| formula | symmetry | functional | formation enthalpy [eV per atom] |
|---|---|---|---|
| LiVTe$_2$ | P$\bar{3}$m1 | GGA-PBEsol | -0.42 |